Calculated properties

## six-coordinate site of α-AlF$_{3}$(01-12), ligand transfer F* + Zn(CH3)2 → CH3* + ZnF(CH3), which hands CH3 to a top Al atom (originally bonded to 6 F), 1.92 nm² cell
r²SCAN+rVV10 results
equilibrium length of the newly formed C-Al bond in the optimized product structure: 1.95 angstrom